DFT results

Within r²SCAN, Au (Fm-3m, no. 225) (pure shear stress on the (111) plane in the [11-2] direction) is found to have a shortest Au-Au distance (among the unstrained crystal's neighbours, at the highest stress) of 2.88 Å and a longest Au-Au distance (among the unstrained crystal's neighbours, at the highest stress) of 3.04 Å.